{"compound": "Si(100)-(2×1), with one H on each dimer atom, carrying the product of Si-H* + RuCpEt(CO)2 → Si-RuEt(CO)2* + CpH", "system": "reaction RuEt(CO)2* + H2 → RuH(CO)2* + C2H6 (with further changes of bonds), 1.18 nm² cell", "method": "rev-vdW-DF2//r²SCAN+rVV10", "remark": "not checked against measurements; a lower path may exist; includes a rearrangement of the surface", "activation barrier from the adsorbed state [eV]": 0.70}
{"compound": "α-cristobalite SiO2(101) surface with a coverage of 4.9 Cl/nm²", "system": "etch step (*O)3SiCl + HF(g) + HF(g) → (*O)3SiF + HCl(g) + HF(g) (HF replacing Cl, with a second HF as the proton's relay), periodic slab with a lateral area of 1.63 nm²", "method": "RPBE//r²SCAN+rVV10", "remark": "r2SCAN+rVV10 missed its lab check on barriers", "activation energy from the adsorbed state [eV]": 1.18, "ETS (relative to separated reactants) [eV]": 1.18, "reverse barrier from the adsorbed products [eV]": 1.70}